First-principles data

We ran DFT (r2SCAN) on monoclinic Ba8Ag2P [C2/m] and found that its nearest neighbours (Ba–P) is 3.15 Å and its nearest neighbours (Ba–Ag) is 3.42 Å.
We ran DFT (r2SCAN) on orthorhombic Y2Pd4Ga5 [Fmmm] and found that its nearest neighbours (Pd–Ga) is 2.51 Å, its nearest neighbours (Ga–Ga) is 2.63 Å and its nearest neighbours (Y–Pd) is 3.05 Å.
When Sr2CaPt4Ga3 [P-4m2] is calculated with DFT (r2SCAN), the formation energy is -0.91 eV per atom.
When monoclinic Na3USn2Te6 [C2/m] is calculated with r2SCAN+rVV10, the sizes of spin moments (with spin-orbit coupling, U) is 1.59 μB.
We ran r2SCAN+U on hexagonal LaNpCl6 [P-6] and found that its energy above hull is 1 meV/atom and its density is 4.61 g/cm³.
We ran r2SCAN+rVV10 on monoclinic C4H10Cu2I2N2 [C2/c] and found that its bulk modulus is 17 GPa.
When tetragonal Ra2MnNbO6 [I4/mmm] is calculated with r2SCAN+U, the Curie Weiss temperature is -44 K.
When BaMg5In7 [Imm2] is calculated with DFT (r2SCAN), the mean Bader charge (Ba) is 1.15 e, the mean Bader charge (Mg) is 1.36 e and the mean Bader charge (In) is -1.14 e.